At the r²SCAN+D3(BJ) level, Au2AgZn (P4/mmm) shows a density of states within about 0.2 eV of the Fermi energy of 0.249 states/eV per atom and a mean magnitude of the group velocity on the Fermi surface of 12.13 10⁵ m/s.
According to SevenNet-0 (machine-learned potential), Y2Ni2Te (P-6m2) has a shear modulus (VRH average) of 25.48 GPa, a VRH Young's modulus of 67.71 GPa, a single-crystal elastic constant C11 of 93.07 GPa, a single-crystal elastic constant C12 of 56.74 GPa, a single-crystal elastic constant C13 of 44.80 GPa and a single-crystal elastic constant C33 of 114.8 GPa.